Simulation summary

When a neutral Te vacancy in Zr3SSe4Te (space group P3m1) (36-atom cell) is calculated with r²SCAN+D3(BJ), the mean outward displacement of first-shell atoms from the defect site is 0.059 Å and the max. displacement of host atoms is 0.060 Å.
When Sn$_2$Te$_5$ (space group C2/m, #12) is calculated with SevenNet-l3i5 (machine-learned potential), the formation enthalpy is -0.12 eV per atom.
When neutral antisite molybdenum on the nickel sublattice (site 1 of 2) in D022 MoNi$_3$ (supercell of 36 atoms, under molybdenum-rich conditions) is calculated with r²SCAN+rVV10, the ΔE$_f$ is 0.81 eV.
We ran HSE06 on a neutral Ti-on-Mo antisite (site 2 of 3) in Hf2TiMo3N6 (space group P1) (36-atom cell, from the pure elements) (remark: doubtful: it includes the strain energy of another functional's geometry) and found that its ΔE$_f$ is -2.27 eV.
We ran PET-MAD-S 1.6 (machine-learned potential) on Sc$_6$IrAs$_2$(10$\bar{1}$0) surface (space group P$\bar{6}$2m, #189) (6.3-Å-thick slab) and found that its specific surface energy is 1.08 J/m^2.
When MgHfSb(001) surface (space group P4/nmm, #129) (14.7-Å-thick slab) is calculated with HSE06, the calculated electronic band gap is 0.00 eV.
We ran PBEsol+DMFT on a gallium atom occupying a platinum lattice site in Pt$_2$Ni$_3$ (space group I4/mmm, #139) (1-in-10 replacement) and found that its largest persistent d-electron local moment in the paramagnet is 0.426 μ_B and its maximum equal-time d-shell moment is 1.056 μ_B.
When a neutral vacant copper site in Sc$_2$CuGa$_2$ (space group C2/m, #12) (30 atoms per supercell) is calculated with r2SCAN, the mean outward displacement of first-shell atoms from the defect site is -0.001 Å and the max. displacement of host atoms is 0.137 Å.
We ran HSE06 on La$_6$Ru$_2$Zn(010) surface (space group C2/m, #12) (10.5-Å-thick slab) and found that its electron work function is 2.91 eV.
We ran HSE12s on a neutral vacant germanium site in Ti$_6$PtGe$_2$ (space group P$\bar{6}$2m, #189) (27 atoms per supercell) and found that its density of states within about 0.4 eV of the Fermi energy is 0.799 states/eV per atom.
When a neutral Pd vacancy in La2Pt3PdSn2 (space group P3m1) (32-atom cell, from the pure elements) is calculated with PBEsol, the ΔE$_f$ is 0.99 eV.
When a chlorine atom occupying a selenium lattice site (site 2 of 2) in ordered Sn$_3$SbTe$_{0.5}$Se$_{1.5}$ (space group P$\bar{1}$, #2) (1-in-9 replacement) is calculated with OFR2 (remark: doubtful: it includes the strain energy of another functional's geometry), the substitutional energy is -0.49 eV.